Computed values

When a surface Ru atom (bonded to O and 9 Ru, and to Ge of the adsorbate; 1.1 Å below the adsorbate-free surface's top heavy atom) beside reacted GeH4 (split into GeH3 (on Ru) and H (on Ru)) on Ru(0001), with a quarter layer of O in hcp hollows (2×2) (coverage 0.99 per nm²) is calculated with r²SCAN+rVV10 (remark: other products may be lower), the bond length Ru-O is 2.02 Å, the shortest bond length Ru-Ru is 2.56 Å, the longest bond length Ru-Ru is 2.86 Å and the bond length Ru-Ge (to the adsorbate) is 2.89 Å.